First-principles data

Q: What does r2SCAN+rVV10 give for the (0001) surface of BeGa2O4 (R-3) (remark: about 0.7 eV more on a face of like energy)?
A: The ionisation energy I at the semilocal level is 7.21 eV and the electron affinity at the semilocal level is 3.46 eV.

Q: What does r2SCAN+rVV10 give for the CHS3 (001) surface (P2_1)?
A: The ionisation energy I at the semilocal level is 4.81 eV and the electron affinity at the semilocal level is 3.63 eV.

Task: estimate the r2SCAN meta-GGA result for the (101) surface of CdMnSn2O7 (Cmcm) (remark: the crystal distorts in a learned potential).
Answer: ionisation energy I at the semilocal level 7.15 eV and electron affinity at the semilocal level 5.61 eV

Q: What does r2SCAN+rVV10 give for a (0001)-oriented surface of thallium yttrium selenide (TlYSe2) (P6_3/mmc)?
A: The ionisation energy I at the semilocal level is 3.85 eV and the electron affinity at the semilocal level is 2.46 eV.